We ran DD-r²SCANH on orthorhombic BTe (Fmm2) and found that its calculated electronic band gap is 2.06 eV. When orthorhombic HgMg₃O₄ (Imm2) is calculated with r²SCAN, the directionally averaged hole effective mass (harmonic mean) is 2.013 m_0. We ran PET-OMAD-S (machine-learned potential) on Mg2Pb2PAs3 (C2) and found that its mean atomic volume is 28.3 Å³/atom. When 2H-SnS₂ (+2.4% uniaxial strain along [11-20], other dimensions held) is calculated with r²SCAN+D3(BJ), the mean nearest-neighbour (NN) spacing is 2.562 Å, the shortest S nearest-neighbour distance is 2.562 Å and the longest S–neighbour distance in the first coordination sphere is 2.592 Å. We ran HSE12 on tetragonal AgZnTa (P4/nmm) and found that its electronic density of states near the Fermi level (within about 0.2 eV) is 0.391 states/eV per atom. We ran SevenNet-l3i5 (machine-learned potential) on orthorhombic NiV₅ (Cmmm) and found that its mean atomic volume is 13.1 Å³/atom. When hexagonal NiRhTa (P6₃/mmc) is calculated with SCAN+rVV10, the formation energy is -0.45 eV atom⁻¹. We ran GGA-PBEsol on orthorhombic Pb₂BaF₆ (Immm) (at 10 GPa) and found that its minimum optical phonon frequency ω_min at the Γ point (imaginary modes negative) is 63.93 cm-1, its orientationally averaged electronic relative permittivity εr,∞ is 3.174 and its zero-frequency electronic refractive index (directional average) is 1.782. When orthorhombic BiZnCaSrAs (Cmc2₁) is calculated with HISS, the mean atomic volume is 28.0 Å³/atom. When tetragonal Fe₂SiGe (P4/mmm) is calculated with HSE, the electronic density of states near the Fermi level (within about 0.2 eV) is 0.087 states/eV per atom, the VRH shear modulus G is 71.95 GPa, the modulus of elasticity (Hill average) is 197.5 GPa, the C11 is 352.6 GPa, the C12 is 279.4 GPa and the C13 is 139.7 GPa. When tetragonal Al₂AgAu (P4/mmm) is calculated with HSE (remark: doubtful: it includes the strain energy of another functional's geometry), the formation energy is -0.13 eV atom⁻¹. We ran HSE on monoclinic InBiF₄ (C2/c) and found that its formation energy is -2.17 eV atom⁻¹.